DFT results

Task: estimate the DFT (PBEsol) result for GeCSi6 (Cm).
Answer: DOS near EF (about ±0.2 eV) 0.039 states/eV per atom

Q: What does r2SCAN+SOC give for a Pb dopant on an Al site (Pb_Al) (12-fold site) in Pt3Zn3Al2 (Pm) (1/8 substitution)?
A: The DOS near EF (about ±0.4 eV) is 0.283 states/eV per atom.

Q: What does LAK give for the (11-20) facet of ordered In0.5Ga0.5Sb (P3m1) (9.1 Å thick film)?
A: The electron affinity χ is 3.7 eV.

Task: estimate the DFT (PBEsol) result for an Al dopant on a Ga site (Al_Ga) (site 3 of 4) in Ga6As5Sb (R3) (1/12 substitution).
Answer: cell parameter a 7.006 Å, unit-cell edge length c 20.01 Å, mean dopant–neighbour distance over the 4 closest atoms 2.490 Å and relative change in mean atomic volume 0.109 %

Q: What does PET-OMat-S (machine-learned potential) give for a neutral N vacancy (next to 4 In) in In3GaN3As (P3m1) (32-atom cell, from the pure elements)?
A: The defect formation energy is 0.2 eV.

Task: estimate the revTPSS result for a Mo dopant on a Nb site (Mo_Nb) in HfNbC2 (R-3m) (1/7 substitution) (remark: doubtful: it includes the strain energy of another functional's geometry).
Answer: ΔE_sub 1.4 eV

Task: estimate the r2SCAN meta-GGA result for a 2D form of ordered CrI1.5Br1.5 (remark: doubtful).
Answer: IP 6.7 eV

Task: estimate the r2SCAN+rVV10 result for a sheet of BiSb5Se2Te7 (Cm) (1 layer) (remark: doubtful: it includes the strain energy of another functional's geometry).
Answer: formation energy from the elements -0.1 eV per atom

Q: What does DFT (PBEsol) give for a neutral vacancy on the Si sublattice (V_Si) in YRu2Si2 (I4/mmm) (25-site supercell, all Δμ = 0 relative to the elemental phases)?
A: The defect formation energy is 4.8 eV.

Task: estimate the DFT (PBEsol) result for the (010) facet of RhMnS4 (P21/c) (5.5 Å thick film).
Answer: work function φ 4.8 eV

Task: estimate the DFT (PBEsol) result for ordered Al0.25Ga0.75P0.5As0.5 (Pm) (remark: doubtful).
Answer: average high-frequency dielectric constant 10.98 and polarization-averaged long-wavelength refractive index 3.314

Q: What does rev-vdW-DF2 give for ZnGeSb2 (P-4m2)?
A: The formation energy from the elements is 0.1 eV per atom.